2H-GaCuO2 (#194), H(i)^× center, 32-atom cell, chemical potentials of the pure elements
functional: SevenNet-l3i5 (machine-learned potential)
energy of formation: 0.69 eV

cubic Laves phase MgZn2, Va(Zn)^× center, supercell of 24 atoms, under magnesium-rich conditions
functional: rSCAN
remark: doubtful: it includes the strain energy of another functional's geometry
energy of formation: 0.48 eV

Li2 Mn3 Nb1 O8 (#12), Va(Li)^× center, 28-atom cell, chemical potentials of the pure elements
functional: DFT-PBE
energy of formation: 3.01 eV

Ge2 Pb1 Si1 (#115), Va(Ge)^× center, 32-atom cell, chemical potentials of the pure elements
functional: DFT-PBE
remark: doubtful: it includes the strain energy of another functional's geometry
energy of formation: 0.39 eV

Cr (Im-3m), neutral Cr vacancy, 32-atom cell, from the pure elements
functional: DFT-PBEsol
energy of formation: 3.02 eV
experiment: Cr (bcc, Im-3m): vacancy formation energy 2 eV

Hf4 S1 Se6 Te1 (#6), Va(Se)^× center (site 2 of 6), 24-atom cell, chemical potentials of the pure elements
functional: PET-OMat-S+D3(BJ) (machine-learned potential)
energy of formation: 3.68 eV

Ge3 N8 Si3 (#174), N(Si)^× center, 28-atom cell, chemical potentials of the pure elements
functional: revPBE+D3(BJ)
remark: doubtful: it includes the strain energy of another functional's geometry
energy of formation: 10.16 eV

K1 Ni2 Se2 (#139), Va(Ni)^× center, 25-atom cell, chemical potentials of the pure elements
functional: AM05
remark: doubtful: it includes the strain energy of another functional's geometry
energy of formation: 0.36 eV

In1 Sb3 Te6 (#8), Va(Te)^× center (site 5 of 6), 30-atom cell, chemical potentials of the pure elements
functional: PBE+D3
energy of formation: 1.46 eV

MoSeTe (P-3m1), neutral Se vacancy, under +1.2% of biaxial strain in the (0001) plane (on the ordered crystal's own axes), 24-atom cell, from the pure elements
functional: vdW-DF-C09
remark: doubtful: it includes the strain energy of another functional's geometry
energy of formation: 3.68 eV

TaMoS2Se2 (P-6m2), neutral S vacancy, 24-atom cell, from the pure elements
functional: MACE-MPA-0 (machine-learned potential)
remark: doubtful: it includes the strain energy of another functional's geometry
energy of formation: 2.51 eV

Al5 Ga3 Sb8 (#8), Va(Al)^× center (site 3 of 4), 32-atom cell, chemical potentials of the pure elements
functional: revPBE+D3(BJ)
remark: doubtful: it includes the strain energy of another functional's geometry
energy of formation: 2.27 eV

Co1 Ni3 Si8 (#47), Va(Ni)^× center (site 2 of 2), 24-atom cell, chemical potentials of the pure elements
functional: DFT-PBEsol
energy of formation: 2.62 eV

Mo3 Se6 Te2 W1 (#156), Te(Se)^× center (site 3 of 6), 36-atom cell, chemical potentials of the pure elements
functional: vdW-DF-cx
remark: doubtful: it includes the strain energy of another functional's geometry
energy of formation: 0.73 eV

Li2 Rb2 S1 Se1 (#11), Va(Se)^× center, 24-atom cell, chemical potentials of the pure elements
functional: DFT-PBEsol
energy of formation: 4.42 eV

Al5 As1 Ga1 P5 (#25), P(Al)^× center (next to 1 As and 3 P), 24-atom cell, chemical potentials of the pure elements
functional: DFT-PBE
remark: doubtful
energy of formation: 2.85 eV